Calculated properties

At the r²SCAN with HSE06 band edges level, Au<sub>i</sub> in cubic Sc<sub>2</sub>O<sub>3</sub> (remark: a lower state may be missing) shows a lowest stable net charge of -1 e.

At the r²SCAN with HSE06 band edges level, Gd<sub>Al</sub> in Al<sub>7</sub>BN<sub>8</sub> in No. 8 (alloy with ordered site occupancy, 4b crystallographic site with 4 adjacent nitrogen atoms, 1.90 Å away on average) (remark: a charge may not be stable; the carriers may be the host's own; a further charge may be stable) shows a lowest stable net charge of -2 e.

At the r²SCAN with HSE06 band edges level, Nb<sub>Pb</sub> in tetragonal TiPbO<sub>3</sub> in No. 99 (remark: a lower state may be missing; a further charge may be stable) shows a lowest stable net charge of 1 e.

According to HSE06 hybrid DFT, C on Y's site in rhombohedral YOF in R-3m (remark: the carriers may be the host's own; a charge may not be stable; a further charge may be stable; this method missed its lab check) has a lowest stable net charge of -5 e.

According to HSE06 hybrid DFT, Se<sub>O</sub> in cubic Dy<sub>2</sub>O<sub>3</sub> (remark: a further charge may be stable) has a lowest stable net charge of -1 e.

According to r²SCAN+rVV10 with HSE06 band edges, Sn<sub>Mo</sub> in hexagonal MoTe<sub>2</sub> (remark: a charge may not be stable) has a lowest stable net charge of -2 e.

According to HSE06 hybrid DFT, Si<sub>i</sub> in CuAu-ordered AlGaAs<sub>2</sub> in No. 115 (alloy with an ordered atomic arrangement) (remark: a lower state may be missing; a charge may not be stable; a further charge may be stable; this method missed its lab check) has a lowest stable net charge of -2 e.

According to r²SCAN with HSE06 band edges, Br<sub>O</sub> in normal spinel Al<sub>2</sub>MgO<sub>4</sub> (remark: a further charge may be stable; this method missed its lab check) has a lowest stable net charge of 0.00 e.

At the HSE06 hybrid DFT level, C<sub>Te</sub> in trigonal Te (remark: a further charge may be stable; a charge may not be stable; this method missed its lab check) shows a lowest stable net charge of -2 e.

At the DD-RSH-CAM level, Bi<sub>Ga</sub> in AlGaSb<sub>2</sub> in No. 115 (alloy with an ordered atomic arrangement) shows a lowest stable net charge of 0.00 e.

At the HSE06 hybrid DFT level, Au<sub>Ga</sub> in AlGa<sub>3</sub>P<sub>4</sub> in No. 215 (alloy with an ordered atomic arrangement) shows a lowest stable net charge of -2 e.

According to DD-RSH-CAM, Nb on Zn's site in MgZn3Se4 in P-43m (an ordered alloy) has a lowest stable net charge of 0.00 e.